DFT results

According to r2SCAN+rVV10//rev-vdW-DF2, solid Pd(C11H21N2)(allyl) (C11H21N2 has SMILES CC(=CC(C)=NC(C)C)[N-]C(C)C) (molecular solid, space group: P21/c, formula units per primitive cell: 4) (remark: the same calculation in rev-vdW-DF2 missed its lab check on differences between like compounds) has a static sublimation energy (no vibrations) of 125.7 kJ/mol and a sublimation enthalpy at 298 K (estimated as the static energy minus 2RT) of 120.8 kJ/mol.